r2SCAN with HSE06 band edges predicts that Pd on Al's site in GaAl3P4 in P-43m (an ordered alloy) has a lowest stable charge of -2 e.

HSE predicts that an arsenic-for-gallium substitution in GaAlSb2 in P-4m2, no. 115 (alloy with ordered site occupancies) has a lowest stable charge of 0.00 e.

HSE predicts that a niobium-for-indium substitution in InAl3P4 in P-43m, no. 215 (alloy with ordered site occupancies) (remark: a charge may not be stable) has a lowest stable charge of -1 e.

HSE gives Ge on In's site in InAl3As4 in P-43m (an ordered alloy) (remark: a lower state may be missing; a charge may not be stable; a further charge may be stable; this method missed its lab check) a lowest stable charge of -1 e.

HSE gives a manganese-for-strontium substitution in ferroelectric SrBi2Ta2O9 (remark: this method missed its lab check) a lowest stable charge of 0.00 e.

HSE predicts that interstitial cobalt in 3R-InSe (remark: a lower state may be missing; a further charge may be stable; this method missed its lab check) has a lowest stable charge of 0.00 e.

r2SCAN with HSE06 band edges predicts that a bismuth-for-lanthanum substitution in rhombohedral LaAlO3 in R-3c, no. 167 (remark: a charge may not be stable; a further charge may be stable) has a lowest stable charge of -2 e.

HSE predicts that a rhenium-for-zirconium substitution in zircon-type ZrSiO4 (remark: a charge may not be stable; the carriers may be the host's own) has a lowest stable charge of -3 e.

DD-RSH-CAM gives interstitial carbon in MgZn3Se4 in P-43m, no. 215 (alloy with ordered site occupancies) (remark: a lower state may be missing; a charge may not be stable; this method missed its lab check) a lowest stable charge of -2 e.

r2SCAN+rVV10 with HSE06 band edges gives interstitial Cl in Mg3CdTe4 in P-43m (an ordered alloy) (remark: a lower state may be missing; a further charge may be stable) a lowest stable charge of -1 e.

DD-RSH-CAM predicts that a scandium-for-arsenic substitution in monoclinic As2Se3 (occupying 4e with 3 Se neighbours at an average 2.42 Å) (remark: a charge may not be stable; a further charge may be stable) has a lowest stable charge of -1 e.

r2SCAN with HSE06 band edges predicts that a bismuth-for-aluminum substitution in Al7BN8 in Cm, no. 8 (ordered alloy, Wyckoff position 4b, coordinated by 4 N at an average distance of 1.88 Å) (remark: the carriers may be the host's own; a charge may not be stable) has a lowest stable charge of -2 e.

HSE gives a rhodium-for-cadmium substitution in zinc-blende CdS in F-43m, no. 216 a lowest stable charge of 0.00 e.

r2SCAN+rVV10 with HSE06 band edges gives Bi on In's site in zinc-blende InSb in F-43m (remark: a further charge may be stable; this method missed its lab check) a lowest stable charge of 0.00 e.

DD-RSH-CAM gives a barium-for-zinc substitution in MgZn7Se8 in F-43m, no. 216 (ordered alloy, Wyckoff position 4b, coordinated by 4 Se at an average distance of 2.47 Å) a lowest stable charge of 0.00 e.

r2SCAN+rVV10 with HSE06 band edges gives a tantalum-for-cadmium substitution in CdTe (remark: a further charge may be stable) a lowest stable charge of 0.00 e.

r2SCAN+rVV10 with HSE06 band edges predicts that interstitial arsenic in stibnite (Sb2S3) (remark: a lower state may be missing) has a lowest stable charge of -3 e.

HSE gives Nb on Zr's site in ZrO2 in Pca21 (remark: a charge may not be stable; the carriers may be the host's own; a further charge may be stable; this method missed its lab check) a lowest stable charge of -5 e.

DD-RSH-CAM gives Rh on Al's site in InAlP2 in P-4m2 a lowest stable charge of -2 e.

HSE gives a magnesium-for-silicon substitution in GeSi3 in P-4m2, no. 115 (ordered alloy, 2g site coordinated by 2 Si and 2 Ge, mean distance 2.38 Å) (remark: a charge may not be stable; a further charge may be stable; this method missed its lab check) a lowest stable charge of -2 e.

r2SCAN with HSE06 band edges predicts that Rh on Zn's site in zinc-blende ZnS in F-43m has a lowest stable charge of -1 e.